Compound & System & Functional & Remark & Result \\
\hline
gaseous WCl5(OSiMe3)⁻ & doublet, anion of: pentachloro(trimethylsiloxo)tungsten & ωB97X-D3(BJ) & - & maximum Hirshfeld atomic spin population for Cl 0.06; Hirshfeld α−β population on the OSiMe3 ligand -0.01 \\
gaseous SbCl2(OiPr)⁺ & doublet, cation of: dichloro(isopropoxo)antimony & ωB97X-D3(BJ) & the ion is at best metastable & maximum Hirshfeld atomic spin population for Cl 0.02; isopropoxide Hirshfeld spin population 0.96 \\